DFT results

Task: estimate the SG4 result for orthorhombic Ti2V2CN (Imm2, #44).
Answer: formation energy -0.91 eV per atom

Task: estimate the HSE06 result for orthorhombic MgCd3S3Te (Pmn21, #31).
Answer: formation energy -0.90 eV per atom

Q: What does vdW-DF-C09 give for orthorhombic Sr2Au (Pnnm, #58)?
A: The formation energy is -0.47 eV per atom.

Q: What does LDA give for RhNiCu (P3m1) (remark: doubtful: it includes the strain energy of another functional's geometry)?
A: The formation energy is 0.11 eV per atom.

Task: estimate the LDA result for cubic V6PdSi (Pm-3, #200).
Answer: formation energy -0.32 eV per atom

Task: estimate the r²SCAN result for L21 HfPd2Sn.
Answer: formation energy -0.71 eV per atom

Q: What does MACE-MPA-0 (machine-learned potential) give for orthorhombic Ta2TiW3 (Cmmm, #65)?
A: The formation energy is -0.05 eV per atom.

Task: estimate the optB88-vdW result for orthorhombic Ta2AuZn (Cmm2, #35).
Answer: formation energy -0.07 eV per atom

Task: estimate the r²SCAN result for cubic Zn2CuAs (Fm-3m, #225).
Answer: formation energy 0.26 eV per atom

Task: estimate the HSE06 result for CsLiSeO4 (F-43m).
Answer: formation energy -1.50 eV per atom

Q: What does HSE06 give for LuCuCd (P63/mmc)?
A: The formation energy is -0.22 eV per atom.

Q: What does MACE-MPA-0 (machine-learned potential) give for cubic ZrAgZn2 (F-43m, #216)?
A: The formation energy is -0.13 eV per atom.

Task: estimate the SCAN+rVV10 result for tetragonal K2BaTa2O7 (I4/mmm, #139).
Answer: formation energy -3.06 eV per atom

Q: What does PET-OMat-S (machine-learned potential) give for TiTaMoIr (F-43m)?
A: The formation energy is -0.57 eV per atom.

Task: estimate the PET-OMat-S (machine-learned potential) result for Co5Si (Cmmm).
Answer: formation energy -0.17 eV per atom

Q: What does r2SCAN+D3(BJ) give for trigonal Li3PO4 (P-3m1, #164)?
A: The formation energy is -2.61 eV per atom.
When Li3PO4 (phase not stated) is measured, the formation enthalpy is -2095.8 kJ/mol (298.15 K).